DFT results

compound	symmetry	case	theory	remark	result
4H-SiC	P63mc	C on Si's site next to C on Si's site, 4H polytype, charge +1, spin 1/2, on the quasi-cubic site of Si and the quasi-cubic site of Si, about C1 symmetry, nucleus: Si with 4 C at 1.88 to 1.92 Å, 4.29 Å from the atom with the most spin	PBEsol on HSE06 geometries	-	Voronoi atomic spin population ρ 0.015 electrons
beta-silicon nitride	-	silicon-boron pair (Si_{N}–B_{Si}), charge +1, spin 1/2, on the N site with 3 Si at a mean 1.73 Å, about C1 symmetry, nucleus: Si with 4 N at 1.72 to 1.75 Å, 4.04 Å from the atom with the most spin	r²SCAN on HSE06 geometries	-	Voronoi atomic spin population ρ 0.011 electrons
ferroelectric orthorhombic hafnia	-	hydrogen-nitrogen pair (H_{i}–N_{O}), charge -1, spin 1/2, on the O site with 3 Hf at a mean 2.10 Å, about C1 symmetry, nucleus: Hf with 6 O at 2.03 to 2.25 Å and 1 N at 2.17 Å, 3.53 Å from the atom with the most spin	HSE06	this charge is never the stable one; the electron may be partly the host's own	Voronoi atomic spin population ρ 0.004 electrons; d-orbital spin population in the atom's PAW sphere 0.003 electrons
A-type lanthana	-	oxygen-zirconium pair (O_{i}–Zr_{La}), charge 0, spin 1/2, about Cs symmetry, nucleus: La with 8 O at 2.38 to 2.98 Å, 2.98 Å from the atom with the most spin, mean of 2 alike	PBEsol on HSE06 geometries	this charge is never the stable one	Voronoi atomic spin population ρ -0.007 electrons
HZO	Pc	yttrium-aluminum pair (Y_{Zr}–Al_{Hf}), polar orthorhombic phase, Hf and Zr in alternate (001) planes, charge -1, spin 1/2, about C1 symmetry, nucleus: Hf with 7 O at 2.02 to 2.37 Å, 2.37 Å from the atom with the most spin	r²SCAN on HSE06 geometries	this charge is never the stable one	Voronoi atomic spin population ρ -0.010 electrons
diamond cubic Si	Fd-3m	Pt on Si's site next to interstitial Li, charge 0, spin 1/2, about C1 symmetry, nucleus: Pt with 4 Si at 2.34 to 2.36 Å and 1 Li at 2.50 Å, part of the defect and with the most spin	DD-PBE0 on HSE06 geometries	the ground state is unsure	Voronoi atomic spin population ρ 0.217 electrons
rutile tin dioxide	P42/mnm	sulfur atom occupying an oxygen lattice site, charge +1, spin 1/2, about C2v symmetry, nucleus: Sn with 6 O at 2.03 to 2.07 Å, 4.84 Å from the atom with the most spin	HSE06	this charge is never the stable one	Voronoi atomic spin population ρ 0.000 electrons
monoclinic ZrO2	P21/c	Nb on Zr's site next to Sr on Zr's site, charge 0, spin 1/2, about C1 symmetry, nucleus: Zr with 7 O at 2.04 to 2.32 Å, 3.91 Å from the atom with the most spin	DD-PBE0 on HSE06 geometries	this charge is never the stable one	Voronoi atomic spin population ρ 0.006 electrons
tetragonal SrTiO3	I4/mcm	Cr on Ti's site, charge +1, spin 1/2, about C1 symmetry, nucleus: Cr with 6 O at 1.75 to 2.11 Å, part of the defect and with the most spin	PBEsol on HSE06 geometries	some of the distortion may be the host's own	Voronoi atomic spin population ρ 0.897 electrons
rutile (titanium dioxide)	-	silver atom occupying a titanium lattice site, charge 0, spin 1/2, about D2h symmetry, nucleus: Ti with 6 O at 1.90 to 2.01 Å, 3.6 Å from the atom with the most spin, mean of 4 alike	DD-PBE0 on HSE06 geometries	this charge is never the stable one	Voronoi atomic spin population ρ 0.014 electrons
B1 magnesium oxide	-	manganese atom occupying a magnesium lattice site, charge 0, spin 5/2, about Oh symmetry, nucleus: Mn with 6 O at 2.16 Å, part of the defect and with the most spin	r²SCAN on HSE06 geometries	-	Voronoi atomic spin population ρ 4.542 electrons
wurtzite gallium nitride	P63mc	manganese-cadmium pair (Mn_{Ga}–Cd_{Ga}), charge -1, spin 2, about Cs symmetry, nucleus: Mn with 4 N at 1.87 to 2.01 Å, part of the defect and with the most spin	PBEsol on HSE06 geometries	-	Voronoi atomic spin population ρ 3.540 electrons
zinc-blende InP	F-43m	S on P's site next to a vacancy of P, charge +1, spin 1/2, about C1 symmetry, nucleus: In with 3 P at 2.56 to 2.60 Å and 1 In at 3.22 Å, with the most spin	PBEsol on HSE06 geometries	this charge is never the stable one	Voronoi atomic spin population ρ 0.231 electrons
hafnon (hafnium silicate)	-	cobalt atom occupying a hafnium lattice site, charge +1, spin 3, about C1 symmetry, nucleus: Hf with 8 O at 2.07 to 2.28 Å, 3.87 Å from the atom with the most spin	r²SCAN on HSE06 geometries	a lower, rearranged state exists; the ground state is unsure	Voronoi atomic spin population ρ -0.010 electrons
diamond-cubic germanium	-	vacancy-antimony pair (V_{Ge}–Sb_{Ge}), at the measured lattice, charge -2, spin 1/2, about Cs symmetry, nucleus: Ge with 4 Ge at 2.45 to 2.46 Å, 4.3 Å from the atom with the most spin, mean of 2 alike	PBEsol on HSE06 geometries	probably depends on the cell's size	Voronoi atomic spin population ρ 0.015 electrons
wurtzite aluminum nitride	-	silicon-magnesium pair (Si_{Al}–Mg_{Al}), charge +1, spin 1/2, about C1 symmetry, nucleus: Al with 4 N at 1.86 to 1.91 Å, 1.9 Å from the atom with the most spin	PBEsol on HSE06 geometries	-	Voronoi atomic spin population ρ 0.001 electrons